Calculated properties

We ran EAM (force field) on CoPtAl6 intermetallic [R3m, #160] (remark: doubtful: it relaxed to a cell whose proportions differ from the given one's by over 8%) and found that its lowest optical-branch frequency at the BZ center (negative for an imaginary mode) is 41.70 1/cm.

When Ba3SrFe2O9 (barium strontium iron oxide) [P-3m1, #164] is calculated with DFT (PBEsol), the lowest optical-branch frequency at the BZ center (negative for an imaginary mode) is -178.2 1/cm.

We ran PET-OMat-S (machine-learned potential) on MgHfCo2 intermetallic [Fm-3m, #225] and found that its lowest optical-branch frequency at the BZ center (negative for an imaginary mode) is 183.6 1/cm.

When C26H10N4Se4 [P-1, #2] is calculated with SevenNet-0+D3(BJ) (machine-learned potential), the lowest optical-branch frequency at the BZ center (negative for an imaginary mode) is 39.32 1/cm.

We ran DFT (PBEsol) on Ca2MgRh2 intermetallic [Immm, #71] and found that its lowest optical-branch frequency at the BZ center (negative for an imaginary mode) is 73.27 1/cm.

When Ca2Sc2O5 (calcium scandium oxide) [C2/m, #12] is calculated with MACE-MPA-0 (machine-learned potential), the lowest optical-branch frequency at the BZ center (negative for an imaginary mode) is 141.8 1/cm.

We ran HSE06 hybrid DFT on LaAu4Cd3 [P4/mmm] and found that its lowest optical-branch frequency at the BZ center (negative for an imaginary mode) is -37.01 1/cm.

We ran DFT (PBEsol) on CaZn2O3 (calcium zinc oxide) [Immm, #71] and found that its lowest optical-branch frequency at the BZ center (negative for an imaginary mode) is -123.9 1/cm, its relative permittivity ε_r (electronic contribution, averaged over directions) is 4.702 and its mean long-wavelength refractive index is 2.168.

We ran DFT (PBEsol) on Au3PS4 [P-43m] and found that its lowest optical-branch frequency at the BZ center (negative for an imaginary mode) is -26.92 1/cm.

When C40 CrSi2 [P6222, #180] (under uniaxial strain of -1% in the [0001] direction) is calculated with DFT (PBEsol), the lowest optical-branch frequency at the BZ center (negative for an imaginary mode) is 205.4 1/cm.

We ran DFT (PBEsol) on Fe2Mn [Immm] (remark: not the ground state; doubtful) and found that its lowest optical-branch frequency at the BZ center (negative for an imaginary mode) is 181.7 1/cm.

We ran DFT (PBEsol) on Pt4CoAl5 intermetallic [P4/mmm, #123] and found that its lowest optical-branch frequency at the BZ center (negative for an imaginary mode) is 44.47 1/cm.

When CaTlO3 (calcium thallium oxide) [Pm-3m, #221] is calculated with MACE-MPA-0 (machine-learned potential), the lowest optical-branch frequency at the BZ center (negative for an imaginary mode) is -204.4 1/cm.

We ran MACE-MPA-0 (machine-learned potential) on Sc6Zn7 intermetallic [R-3m, #166] and found that its lowest optical-branch frequency at the BZ center (negative for an imaginary mode) is 68.99 1/cm.

We ran MACE-MPA-0 (machine-learned potential) on LiCa5Cd5Sn intermetallic [Imm2, #44] and found that its lowest optical-branch frequency at the BZ center (negative for an imaginary mode) is 24.29 1/cm.

We ran MACE-MPA-0 (machine-learned potential) on Sr2AuAsO6 [C2/m, #12] and found that its lowest optical-branch frequency at the BZ center (negative for an imaginary mode) is 102.2 1/cm.

We ran r2SCAN+D3(BJ) on C10F8 [P21/c, #14] (at 1.5 GPa) and found that its lowest optical-branch frequency at the BZ center (negative for an imaginary mode) is 43.87 1/cm.

We ran DFT (PBEsol) on Ba3MgTa2Se9 [P-3m1] and found that its lowest optical-branch frequency at the BZ center (negative for an imaginary mode) is -68.49 1/cm.

When CaRu4Sb12 skutterudite is calculated with DFT (PBEsol), the lowest optical-branch frequency at the BZ center (negative for an imaginary mode) is 26.96 1/cm.

We ran SevenNet-l3i5 (machine-learned potential) on Ba2AgB2O6 [C2/m, #12] and found that its lowest optical-branch frequency at the BZ center (negative for an imaginary mode) is 80.57 1/cm.

We ran HSE06 hybrid DFT on TiWIr6 intermetallic [P-6m2, #187] and found that its lowest optical-branch frequency at the BZ center (negative for an imaginary mode) is 105.1 1/cm.

When SrZrTi2O7 (strontium zirconium titanium oxide) [C2, #5] is calculated with MACE-MPA-0+D3(BJ) (machine-learned potential), the lowest optical-branch frequency at the BZ center (negative for an imaginary mode) is 68.01 1/cm.

We ran HSE06 hybrid DFT on Li6MoO6 [R-3] and found that its lowest optical-branch frequency at the BZ center (negative for an imaginary mode) is 164.0 1/cm.

When W2RuCo intermetallic [P4/mmm, #123] is calculated with DFT (PBEsol), the lowest optical-branch frequency at the BZ center (negative for an imaginary mode) is 96.87 1/cm.

We ran MACE-MPA-0 (machine-learned potential) on Pb2P2O7 [C2/m] and found that its lowest optical-branch frequency at the BZ center (negative for an imaginary mode) is 30.00 1/cm.

We ran PET-OMAD-S (machine-learned potential) on Mg6TiO8 (magnesium titanium oxide) [Fm-3m, #225] (+2% strain along [001], no Poisson relaxation) and found that its lowest optical-branch frequency at the BZ center (negative for an imaginary mode) is 178.7 1/cm.

We ran r2SCAN+D3(BJ) on C13H16Ru [P-1, #2] (at 6 GPa) and found that its lowest optical-branch frequency at the BZ center (negative for an imaginary mode) is 67.21 1/cm.

When Nb3Ru4Sn intermetallic [R-3m, #166] is calculated with DFT (PBEsol), the lowest optical-branch frequency at the BZ center (negative for an imaginary mode) is 24.77 1/cm.

We ran r2SCAN meta-GGA on TlVN2 (thallium vanadium nitride) [Fd-3m, #227] and found that its lowest optical-branch frequency at the BZ center (negative for an imaginary mode) is -150.9 1/cm.

When BaPdSn2 intermetallic [Cmcm, #63] is calculated with PET-MAD-S 1.6 (machine-learned potential), the lowest optical-branch frequency at the BZ center (negative for an imaginary mode) is 51.66 1/cm.

We ran MACE-MPA-0 (machine-learned potential) on RuCo2NiIrAl5 [Amm2, #38] and found that its lowest optical-branch frequency at the BZ center (negative for an imaginary mode) is 78.20 1/cm.

We ran r2SCAN meta-GGA on Cs2TeCl4I2 [I4/m, #87] and found that its lowest optical-branch frequency at the BZ center (negative for an imaginary mode) is 15.74 1/cm.